r2SCAN with half a core hole run on amorphous InGaZnO_x (In/Ga/Zn molar ratio 1/3/6), O atom (neighbours Ga at 1.85 Å (which has 4 O), Zn at 1.97 Å (3 O), Zn at 2.04 Å (5 O), Zn at 2.21 Å (4 O); 2.92 Å from the defect) at an O vacancy (charge 0; the missing O was bonded to 1 Ga and 3 Zn; nearest metals Ga at 1.6 Å, Zn at 1.6 Å, Zn at 2.1 Å, Zn at 2.4 Å and Ga at 3.4 Å), 1 eV broadening, energy scale calibrated to ZnO's measured peak (remark: not checked against measurements; a learned potential made the glass) finished: peak cross-section of the O K-edge absorption (1st of 4 peaks) = 0.95 Mb, peak cross-section of the O K-edge absorption (2nd of 4 peaks) = 0.98 Mb, peak cross-section of the O K-edge absorption (3rd of 4 peaks) = 0.70 Mb, peak cross-section of the O K-edge absorption (4th of 4 peaks) = 0.54 Mb
r2SCAN run on amorphous Ga2O3 (a-Ga2O3), Ga atom (bonded to 4 O; 3.81 Å from the defect) at an O vacancy holding one H (charge +1; as H on metal; the missing O was bonded to 3 Ga; nearest metals Ga at 1.9 Å, Ga at 2.0 Å, Ga at 2.4 Å, Ga at 2.8 Å and Ga at 3.6 Å) (remark: not checked against measurements; a learned potential made the glass; without the cell's charged background, about 0.2 eV higher per unit of positive charge; with the core hole its sign may differ) finished: initial-state Ga 1s binding-energy shift (relative to its element's mean in the defect-free film) = 0.29 eV, initial-state Ga 1s binding-energy shift (relative to the same atom without the defect) = 0.19 eV
ωB97M-V//ωB97X-D3(BJ) run on gas-phase oxidative addition WCp2 + Cl2 → WCp2Cl2 (remark: this method missed its lab check on transition metals' reaction enthalpies; strong spin-orbit coupling is left out) finished: reaction enthalpy at 298 K = -443.9 kJ/mol, Gibbs energy of reaction at 100 °C and 1 bar = -379.0 kJ/mol, Gibbs energy of reaction at 200 °C and 1 bar = -361.9 kJ/mol, Gibbs energy of reaction at 300 °C and 1 bar = -344.9 kJ/mol, Gibbs energy of reaction at 400 °C and 1 bar = -328.1 kJ/mol
transition-state theory on r2SCAN+rVV10 run on zinc-blende-structure ZnS(110), clean, etch step CF3I(g) → CF3 (on 1 S) + I (on 1 Zn) (CF3I breaking its C-I bond), 1.22 nm² cell (remark: not checked against measurements) finished: log10 of the rate of crossing the barrier in s⁻¹ (from the gas at 1 Torr, per free site, 25 °C) = -22.4, log10 of the rate of crossing the barrier in s⁻¹ (from the gas at 1 Torr, per free site, 250 °C) = -12.1, log10 of the rate of crossing the barrier in s⁻¹ (from the gas at 1 Torr, per free site, 600 °C) = -6.5, log10 of the rate constant of crossing the barrier in s⁻¹ (from the adsorbed state, 25 °C) = -20.0, log10 of the rate constant of crossing the barrier in s⁻¹ (from the adsorbed state, 250 °C) = -6.0, log10 of the rate constant of crossing the barrier in s⁻¹ (from the adsorbed state, 600 °C) = 1.4
HSE06 run on diamond cubic Si (Fd-3m), Bi on Si's site next to interstitial C, net spin 0 μB at charge +1 and 1 μB at charge 0, in a metastable form at charge 0 (remark: such values missed their lab check) finished: emission width at 0 K (electron capture at charge +1) = 0.07 eV, emission width at 0 K (hole capture at charge 0) = 0.13 eV
finite-field PBEsol run on α-cristobalite SiO2(101) surface with 4.9 single silanol groups per nm², those unreacted O-H bonds that were held in place (5 per cell) around the step O-H* + Hf(NEt2)4 → O-Hf(NEt2)3* + HNEt2, 1.6 nm² cell (remark: not checked against measurements; each bond is taken as a local mode) finished: summed infrared intensity of their stretches (before the step, field normal to the surface) = 35 km/mol
PBEsol run on Ti substituting for Mo at the (211) twin boundary in C11b MoSi2, one solute atom per 0.85 nm² (remark: not checked against measurements) finished: Rice-Wang change in the work of separation per solute atom (negative if embrittling) (solute at its most stable site on either fracture surface) = -0.23 eV
a mean-field microkinetic model on optB88-vdW//rev-vdW-DF2 (worse than guessing on published processes) run on thermal ALD of RuAl on Al/Ru-terminated RuAl(110) from Ru(EtCp)2, then Al(CH3CH(CH2)CH3)3, doses: 10 Pa for 2 s then 100 Pa for 10 s, with 5 s purges (remark: this model missed its lab check; the model has no sink for the precursor's carbon, so any that stays limits growth; no growth of RuAl, with solid C favoured; that may be false, as this functional puts deposition too far uphill) finished: net Al growth per cycle (300 °C) = 0.00 atoms/nm², net Ru growth per cycle (300 °C) = 0.00 atoms/nm², net Al growth per cycle (400 °C) = 0.00 atoms/nm², net Ru growth per cycle (400 °C) = 0.00 atoms/nm²
LAK on r2SCAN geometries run on In-site-doped InGaZnO4 (R3m, Ti/(Ti + In) = 4 at.%, N_Ti = 4.9×10²⁰ cm⁻³), crystal with Ga and Zn in separate layers, periodic array of neutral dopants, at the undoped r2SCAN lattice, no spin-orbit coupling (remark: not checked against measurements) finished: Fermi level above the conduction band edge = 0.700 eV
TASK run on interstitial H atom in the vicinity of the a-La2O3/a-SiO2 interface, 3.5 Å into the amorphous SiO2 from interface 2, bonded to 1 O at charge +1, bonded to 1 Si at charge -1 (remark: one site in one model; not converged with the cell's size; its depth differs with its charge; the same calculation in HSE06 missed its lab check) finished: effective correlation energy U (charge 0) = -4.04 eV
r2SCAN+rVV10//rev-vdW-DF2 run on SiH2CH3(ads) on Mo3Si(110) (Si-term., 7.4 CH3/nm² preadsorbed), 1.35 nm² cell (remark: the same calculation in rev-vdW-DF2 missed its lab check on clean surfaces; the layer has a lower arrangement that the search missed) finished: formation energy (against CH4(g), SiH4(g) and H2(g)) = -0.30 eV, change in adsorption energy from the clean surface (positive if weaker) = 0.90 eV
optB86b-vdW on r2SCAN geometries run on cubic zirconium(IV) carbide (Fm-3m, no. 225), Fe_C, rich limits set by the pure elements or spontaneous vacancies, ignoring other compounds (remark: not checked against measurements) finished: solution energy (Zr-rich, Fe from bulk Fe) = 4.12 eV, solution energy (C-rich, Fe from bulk Fe) = 5.30 eV
r2SCAN on HSE06 geometries run on monoclinic zirconium(IV) oxide, nearest-neighbor F_O–Ga_Zr pair, charge -1, spin 1/2, on the O site with 3 Zr at a mean 2.09 Å, about C1 symmetry, nucleus: F with 2 Zr at 2.09 to 2.21 Å, part of the defect, 2.43 Å from the atom with the most spin (remark: this charge is never the stable one) finished: net spin on the atom (in its Voronoi cell) = 0.043 electrons
HSE06 run on corundum (aluminum(III) oxide), Fe_i, in its lowest form at each charge (remark: not checked against measurements) finished: relaxation volume (charge +1, Fermi level at the valence band top) = 11.7 Å³, relaxation volume (charge +1, Fermi level at the conduction band bottom) = 19.9 Å³
r2SCAN ΔSCF on r2SCAN+rVV10 geometries run on bare (110)-oriented tantalum surface, surface Ta atom (bonded to 10 Ta, and to 2 O of the adsorbate; 0.1 Å above the adsorbate-free surface's top heavy atom; one of 2 alike) beside reacted O3 (split into 3 × O (on Ta)), coverage 0.81 per nm² (remark: other products may be lower) finished: core-level Ta 4f7/2 binding energy (from the Fermi level, calibrated to one measured line) = 22.60 eV, core-level Ta 4f7/2 binding-energy shift (relative to the substrate's own line) = 1.03 eV, initial-state part of the Ta 4f7/2 shift (relative to the substrate's own line) = 1.09 eV, final-state (screening) part of the Ta 4f7/2 shift (relative to the substrate's own line) = -0.06 eV
G0W0@ωB97X-D3(BJ)//ωB97X-D3(BJ) run on gaseous SnF2Cl2, name: dichlorodifluorotin (remark: not checked against measurements) finished: binding energy of occupied level 8 (counted from the highest, with levels of like energy grouped) = 18.7 eV, binding energy of occupied level 9 (counted from the highest, with levels of like energy grouped) = 26.3 eV, binding energy of occupied level 10 (counted from the highest, with levels of like energy grouped) = 36.4 eV
HSE06 ΔSCF on r2SCAN geometries run on amorphous oxide of In and Ga in the atomic ratio 2:1, In atom (with a share of the trapped electrons; neighbours O at 2.18, 2.24 and 2.31 Å; nearest metal Ga at 3.09 Å; 2.82 Å from the defect) at interstitial H (charge -1; as a hydroxyl; nearest metals Ga at 2.3 Å, In at 2.4 Å, In at 2.5 Å, In at 2.7 Å and In at 2.8 Å) (remark: not checked against measurements; a learned potential made the glass; it may ionize in a larger cell; metals trap two of the electrons, and in HSE06 such forms are almost never as stable as charge +1; without the cell's charged background, about 0.2 eV higher per unit of positive charge) finished: core-level In 3d binding-energy shift (relative to its element's mean in the defect-free film) = -0.84 eV
r2SCAN+rVV10 run on TiO2 (α-PbO2 prototype, 16 f.u.) with 1 Dy-for-Ti and 1 Ta-for-Ti substitutions, lowest arrangement found, stress-free (remark: this method missed its lab check; the rutile cell can't hold a distortion that may lower it; these methods wrongly put other TiO2 phases below rutile; the α-PbO2-type cell's phonons weren't tested) finished: energy relative to the rutile phase = -53.7 meV per formula unit
RPBE//r2SCAN+rVV10 run on bare rutile GeO2(110), etch step NF3(g) → F (on 1 Ge) + NF2 (on 1 O) (NF3 breaking its N-F bond), 1.07 nm² cell (remark: not checked against measurements; sensitive to the slab's thickness) finished: activation barrier (from the adsorbed state) = 0.52 eV, transition-state energy (relative to the separated reactants) = 0.79 eV, reverse barrier = 1.53 eV, overall barrier (largest rise from any state to a later one) = 0.79 eV
HSE06 run on monoclinic hafnium(IV) oxide (P21/c, no. 14), nearest-neighbor Mg_Hf–N_O pair, charge 0, spin 1/2, on the O site with 3 Hf at a mean 2.08 Å, about C1 symmetry, nucleus: Hf with 6 O at 2.04 to 2.27 Å and 1 N at 2.24 Å, 2.24 Å from the atom with the most spin (remark: the isotropic part lacks core polarization) finished: isotropic ¹⁷⁷Hf hyperfine coupling a = -22.9 MHz, axial ¹⁷⁷Hf hyperfine coupling b (A∥ = a + 2b) = -0.85 MHz
LAK on r2SCAN geometries run on amorphous oxide of In and Zn in the atomic ratio 1:3, Zn atom (bonded to 4 O; 3.00 Å from the defect) at interstitial H (charge -1; as H on metal; nearest metals Zn at 1.6 Å, Zn at 1.7 Å, In at 3.0 Å, Zn at 3.0 Å and In at 3.1 Å) (remark: such values missed their lab check; a learned potential made the glass; the structure isn't a minimum in HSE06; usually not the lowest form at this charge) finished: quadrupole coupling C_Q of ⁶⁷Zn = 20.6 MHz
r2SCAN with HSE06 band edges run on ferroelectric lithium metatantalate, Ce_Ta, with the pure elements as reservoirs (remark: not checked against measurements) finished: formation energy with Fermi level in mid gap = 1.07 eV, most stable charge with Fermi level in mid gap = -1 e
r2SCAN run on 4H-carborundum, nearest-neighbor Mg_Si–S_C pair, 4H polytype, charge 0, C3v symmetry, local vibrational mode: the highest of 3, mostly of atoms other than the defect's Mg, 2-fold degenerate (remark: may lie within the host's longitudinal optical band) finished: harmonic wavenumber = 978 cm-1
r2SCAN+rVV10 run on ClF3 adsorbate on a fluorinated anatase TiO2(101) slab with 5.2 nm⁻² terminal F and 5.2 nm⁻² bridging F, coverage 0.86 per nm², intact finished: net Bader charge on the adsorbate = 0.00 e, vacuum level shift on adsorption = 0.03 eV
harmonic transition-state theory on RPBE//rev-vdW-DF2 run on the reaction Al(CH3)3* → Al(CH3)2* + CH3* on Al/Sc-terminated Al3Sc(111) precovered with 4.3 N(CH3)2 per nm², 1.16 nm² cell (remark: the saddle has no imaginary mode on a rigid slab; the layer rearranges into a higher form than its reference, and a lower one may exist; the barrier may be too low, as DFT didn't follow the whole path) finished: log10 of the backward rate constant in s⁻¹ (300 °C, per site at unit coverages) = -0.4, log10 of the reaction probability per collision from the gas (300 °C, if the layer doesn't block it) = -26.2
HSE06 on r2SCAN geometries run on c-BN:Si (F-43m) with Si_B on 1.56% of B sites, 1.3×10²¹ cm⁻³, periodic array of neutral dopants, at the undoped r2SCAN lattice, no spin-orbit coupling (remark: not checked against measurements) finished: Fermi level above the conduction band edge (undoped host with as many electrons in rigid bands) = 0.494 eV, density of states at the Fermi level (undoped host with as many electrons in rigid bands) = 4.2e+21 per eV per cm³
CCSD(T)//ωB97X-D3(BJ) run on the gas-phase dissociation Nb(NtBu)F → Nb(NtBu) + F (remark: not checked against measurements; some of this molecule's thresholds have a large triples correction) finished: bond dissociation energy at 0 K = 6.02 eV
r2SCAN run on amorphous Ga-Zn oxide (Ga:Zn = 1:5), O atom (bonded to 1 Ga and 3 Zn at 1.86 to 2.11 Å), defect-free, quenched sample 3 (remark: such values missed their lab check; a learned potential made the glass) finished: quadrupole coupling C_Q of ¹⁷O = -2.27 MHz, field-gradient asymmetry η = 0.79
B3LYP-D4/C-PCM with 12 explicit outer waters run on aqueous [MoO2(C2HO4)2(C2O4)]²⁻, octahedral, singlet, ligand bound by 4 carboxyl O, protonated at carboxyl O ×2; ligand, in any protonation state: oxalate finished: mean bond length from Mo to the ligand's carboxyl O = 2.110 Å, mean bond length from Mo to oxo = 1.700 Å, number of hydrogen bonds donated to the outer waters = 0.00, number of hydrogen bonds accepted from the outer waters = 8
ωB97X-D3(BJ) run on gas-phase ligand-exchange TS for BHCl2 + SiH4 → BH2Cl + SiH3Cl, singlet path finished: magnitude of the imaginary frequency = 321 cm-1, B-Si distance (additional bond between the two reactants) = 2.41 Å, B-Si Mayer bond order (additional bond between the two reactants) = 0.21, total Hirshfeld charge on the first reactant's atoms = -0.13 e
DD-PBE0 on HSE06 geometries run on gallium mononitride, nearest-neighbor Be_Ga–Zn_Ga pair, charge -1, spin 1/2, about C1 symmetry, nucleus: Ga with 4 N at 1.93 to 1.96 Å, 1.96 Å from the atom with the most spin finished: quadrupole coupling eQVzz/h of ⁶⁹Ga = 6.02 MHz, net spin on the atom (in its Voronoi cell) = -0.003 electrons
PBEsol run on cubic scandium sesquioxide (Ia-3, no. 206), Zr_i, in the lowest form on its migration path (remark: not checked against measurements) finished: lowest principal value of the elastic dipole (positive if it expands the crystal) (charge +4, Fermi level at the valence band top) = 17.2 eV, middle principal value of the elastic dipole (positive if it expands the crystal) (charge +4, Fermi level at the valence band top) = 18.2 eV, highest principal value of the elastic dipole (positive if it expands the crystal) (charge +4, Fermi level at the valence band top) = 20.9 eV